First-principles data

formula; case; theory; remark; result
a free-standing (001) film of 6 cation layers cut from monoclinic (P21/c) ZrO2; 2×1 cell, bare, doped with 1 Al for Zr and 1 interstitial H per 54 Å² cell, dopants in the middle layers; r²SCAN+rVV10; not checked against measurements; "mean effective coordination number of Al 5.7; mean bond length of Al 1.938 Å; mean Bader charge of Al 2.52 e; shortest distance from Al to H 2.33 Å; mean change in the bond vectors far from the dopants 0.04 Å"
gaseous Co(OMe); name: methoxocobalt; binary-encounter-Bethe (BEB) theory on G0W0 levels//ωB97X-D3(BJ); "not checked against measurements; a ground state's spin is unsure; spin-contaminated"; "electron-impact ionization rate coefficient (Maxwellian electrons, kT = 2 eV) 4.6e-16 m³/s; electron-impact ionization rate coefficient (Maxwellian electrons, kT = 3 eV) 2.8e-15 m³/s; electron-impact ionization rate coefficient (Maxwellian electrons, kT = 5 eV) 1.5e-14 m³/s; electron-impact ionization rate coefficient (Maxwellian electrons, kT = 10 eV) 6.7e-14 m³/s"